* Σ7(0001) twist grain boundary in ruthenium: r²SCAN (CP2K, on a learned potential's structure, mesh ang: 28, transmission mesh ang: 130) specific resistance γ_R 0.541 fΩ m²
* (10-13) Ru grain boundary containing one C atom in each of interstitial voids 1 and 3: r²SCAN (CP2K, on a learned potential's structure, mesh ang: 48, transmission mesh ang: 260) specific resistance γ_R 0.617 fΩ m²
* (10-13) GB in Ru with interstitial O at site 1 and with C and S substituting for Ru at the expanded and compressed sites, respectively: r²SCAN (CP2K, on a learned potential's structure, mesh ang: 28, transmission mesh ang: 130) specific resistance γ_R 1.288 fΩ m²
* S-decorated Mo Σ9(114) grain boundary (GB variant 2, interstitial site 3): LDA (CP2K, on a learned potential's structure, f shell: True, mesh ang: 28, transmission mesh ang: 130) specific resistance γ_R 1.167 fΩ m²
* Σ = 7 (123) CSL boundary in molybdenum with one loose-site atom missing per 2-fold cell: r²SCAN (our DFT code, on a learned potential's structure, cutoff ev: 550, mesh ang: 36) specific resistance γ_R 0.857 fΩ m²
* Σ11(332) grain boundary in W with B at interstitial site 2, F at interstitial site 3 and Si at the most open substitutional site: LDA (SIESTA, on a learned potential's structure, single-ζ) specific resistance γ_R 1.986 fΩ m²
* (10-12) GB in Ru with C occupying interstitial site 1 and O substituting for Ru at the expanded site: r²SCAN (our DFT code, on a learned potential's structure, cutoff ev: 600, lead ang: 30, mesh ang: 28, transmission mesh ang: 130) specific resistance γ_R 1.011 fΩ m²
* O-decorated (11-21) grain boundary of Ru (interstitial site no. 1): r²SCAN (our DFT code, on a learned potential's structure, mesh ang: 28, transmission mesh ang: 130) specific resistance γ_R 0.702 fΩ m²
* Σ13(510) CSL boundary in W with solute B placed interstitially at site no. 1: r²SCAN (CP2K, on a learned potential's structure, mesh ang: 28, transmission mesh ang: 130) specific resistance γ_R 1.028 fΩ m²
* second structural variant of the Σ17(530) grain boundary in copper: LDA (SIESTA, unrelaxed, basis: single-ζ polarised, mesh ang: 24, reach ang: 9, transmission mesh ang: 130) specific resistance γ_R 0.204 fΩ m²
* Σ11(332) grain boundary in W with B at interstitial site 2, N at interstitial site 3 and Si at the most open substitutional site: r²SCAN (CP2K, on a learned potential's structure, mesh ang: 28, transmission mesh ang: 130) specific resistance γ_R 2.091 fΩ m²
* Cu Σ3(111) grain boundary with O at interstitial site 1 (2-fold supercell): r²SCAN (our DFT code, on a learned potential's structure, mesh ang: 28, transmission mesh ang: 130) specific resistance γ_R 1.183 fΩ m²
* Cl-decorated Σ3(111) GB in W (interstitial position 2): r²SCAN (our DFT code, on a learned potential's structure) specific resistance γ_R 2.046 fΩ m²
* a (10-12) grain boundary in Ru with S in hole 1 and O in hole 3: r²SCAN (our DFT code, on a learned potential's structure) specific resistance γ_R 0.934 fΩ m²
* Mo Σ5(310) GB (C_i at site 1, C_i at site 3, C_Mo at the compressed site): r²SCAN (our DFT code, on a learned potential's structure) specific resistance γ_R 1.668 fΩ m²
* Σ19(331) grain boundary in Co with substitutional O at the loose site: r²SCAN (our DFT code) specific resistance γ_R 0.743 fΩ m²